Q: What does HSE06 on r2SCAN geometries give for an In atom (bonded to 5 O; 3.54 Å from the defect) at an O vacancy (charge +2; the missing O was bonded to 2 In and 1 Zn; nearest metals In at 2.2 Å, Zn at 2.3 Å, In at 2.4 Å, Ga at 3.2 Å and In at 3.5 Å) in InGaZnO4 in a low-density amorphous state at 4.75 g/cm³ (remark: such values missed their lab check, which had only other elements; a learned potential made the glass; includes a lasting rearrangement of the glass)?
A: The quadrupole coupling C_Q of ¹¹⁵In is 380 MHz.